First-principles data

[r2SCAN with a full core hole] a-In–Ga–Zn–O with cation ratio In:Ga:Zn = 4:1:1, O atom (of a hydroxyl; neighbours Ga at 2.12 Å (which has 5 O), In at 2.19 Å (6 O), In at 2.29 Å (6 O); H at 0.986 Å; 0.99 Å from the defect) at interstitial H (charge +1; as a hydroxyl; nearest metals Ga at 2.7 Å, Ga at 2.7 Å, In at 2.8 Å, In at 2.8 Å and In at 3.0 Å), smeared by 1 eV, energy axis anchored to the peak position measured for ZnO (remark: such values missed their lab check; a learned potential made the glass): onset of the O K-edge absorption (where the cross-section reaches 0.25 Mb) = 533.35 eV, centroid of the O K-edge absorption (over 528 to 548 eV) = 539.62 eV, peak energy of the O K-edge absorption (1st of 2 peaks) = 534.9 eV, peak energy of the O K-edge absorption (2nd of 2 peaks) = 539.3 eV
[LAK with a full core hole on r2SCAN geometries] amorphous In-Ga-Zn oxide (In:Ga:Zn = 1:4:1), O atom (neighbours Ga at 1.87 Å (which has 4 O), Zn at 1.89 Å (4 O), Ga at 1.90 Å (5 O)), defect-free, quenched sample 5, 1 eV broadening, energy scale calibrated to ZnO's measured peak (remark: such values missed their lab check; a learned potential made the glass): onset of the O K-edge absorption (where the cross-section reaches 0.25 Mb) = 532.60 eV, centroid of the O K-edge absorption (over 528 to 548 eV) = 538.80 eV, peak energy of the O K-edge absorption (the only peak) = 534.3 eV
[LAK with a full core hole on r2SCAN geometries] amorphous In-Ga-Zn oxide (In:Ga:Zn = 1:1:2), O atom (neighbours Zn at 1.98 Å (which has 4 O), Zn at 2.00 Å (4 O), In at 2.15 Å (5 O), In at 2.25 Å (6 O); 2.56 Å from the defect) at an O vacancy (charge 0; the missing O was bonded to 1 In and 2 Zn; nearest metals Zn at 1.6 Å, Zn at 1.6 Å, In at 2.1 Å, Zn at 2.8 Å and In at 3.0 Å), 1 eV broadening, energy scale calibrated to ZnO's measured peak (remark: such values missed their lab check; a learned potential made the glass): onset of the O K-edge absorption (where the cross-section reaches 0.25 Mb) = 531.35 eV, centroid of the O K-edge absorption (over 528 to 548 eV) = 538.38 eV, peak energy of the O K-edge absorption (1st of 2 peaks) = 533.6 eV, peak energy of the O K-edge absorption (2nd of 2 peaks) = 537.2 eV
[r2SCAN with half a core hole] amorphous oxide of In and Ga in the atomic ratio 1:5, O atom (neighbours Ga at 1.85 Å (which has 4 O), Ga at 1.88 Å (4 O), Ga at 1.97 Å (4 O); 2.48 Å from the defect) at an O vacancy (charge +2; the missing O was bonded to 4 Ga; nearest metals Ga at 2.1 Å, Ga at 2.3 Å, Ga at 2.4 Å, Ga at 2.7 Å and Ga at 3.1 Å), smeared by 1 eV, energy axis anchored to the peak position measured for ZnO (remark: such values missed their lab check; a learned potential made the glass; includes a lasting rearrangement of the glass): onset of the O K-edge absorption (where the cross-section reaches 0.25 Mb) = 532.75 eV, centroid of the O K-edge absorption (over 528 to 548 eV) = 539.19 eV, peak energy of the O K-edge absorption (1st of 2 peaks) = 537.0 eV, peak energy of the O K-edge absorption (2nd of 2 peaks) = 545.7 eV